an isolated pair of neutral Te and La atoms, lowest electronic state found, head-on collision, by centre-of-mass energy / scalar-relativistic CCSD(T) (remark: not checked against measurements; less sure, as one determinant describes the pair poorly) / distance of closest approach (at 10 eV) 1.910 Å / distance of closest approach (at 30 eV) 1.665 Å
silicon–germanium neutral-atom pair in isolation, lowest electronic state found, head-on collision, vs. center-of-mass energy / scalar-relativistic MP2 (remark: not checked against measurements) / distance of closest approach (at 1000 eV) 0.4796 Å / distance of closest approach (at 3000 eV) 0.3185 Å
an isolated pair of neutral As and Y atoms, lowest electronic state found, head-on collision, by centre-of-mass energy / scalar-relativistic r2SCAN (remark: not checked against measurements) / distance of closest approach (at 1000 eV) 0.618 Å / distance of closest approach (at 3000 eV) 0.4367 Å
an isolated pair of neutral Ar and In atoms, lowest electronic state found, head-on collision, by centre-of-mass energy / scalar-relativistic PBE0 (remark: not checked against measurements) / distance of closest approach (at 1000 eV) 0.588 Å / distance of closest approach (at 3000 eV) 0.397 Å
ruthenium–cadmium neutral-atom pair in isolation, lowest electronic state found, head-on collision, vs. center-of-mass energy / scalar-relativistic r2SCAN (remark: not checked against measurements) / distance of closest approach (at 1000 eV) 0.700 Å / distance of closest approach (at 3000 eV) 0.502 Å
oxygen–sodium neutral-atom pair in isolation, lowest electronic state found, head-on collision, vs. center-of-mass energy / scalar-relativistic r2SCAN (remark: not checked against measurements) / distance of closest approach (at 1000 eV) 0.2925 Å / distance of closest approach (at 3000 eV) 0.1641 Å
nitrogen–copper neutral-atom pair in isolation, lowest electronic state found, head-on collision, vs. center-of-mass energy / scalar-relativistic PBE0 (remark: not checked against measurements) / distance of closest approach (at 1 eV) 1.365 Å / distance of closest approach (at 3 eV) 1.289 Å / distance of closest approach (at 10 eV) 1.142 Å / distance of closest approach (at 30 eV) 0.956 Å / distance of closest approach (at 100 eV) 0.727 Å / distance of closest approach (at 300 eV) 0.543 Å
an isolated pair of neutral F and I atoms, lowest electronic state found, head-on collision, by centre-of-mass energy / scalar-relativistic r2SCAN (remark: not checked against measurements) / distance of closest approach (at 1000 eV) 0.4889 Å / distance of closest approach (at 3000 eV) 0.3216 Å